{"formula": "Ge₇Si₅C₄", "sg": "No. 1", "xc": "v2-sregTM", "density of states within about 0.4 eV of the Fermi level [states/eV per atom]": 0.148}
{"formula": "tantalum tungsten molybdenum phosphide (TaWMoP₃)", "sg": "No. 146", "xc": "DFT (LDA)", "density of states within about 0.4 eV of the Fermi level [states/eV per atom]": 0.453}